Calculated properties

1. Ge3N4 (I-43d, No. 220), carbon substituting for nitrogen, 6.25% C: r2SCAN+D3(BJ) calculated largest energy gap near the Fermi level 1.621 eV, calculated E_gap (HOMO-LUMO) 1.621 eV
2. IrCuAl2 (Cmme): r2SCAN+SOC DOS within ~0.4 eV of E_F 0.069 states/eV per atom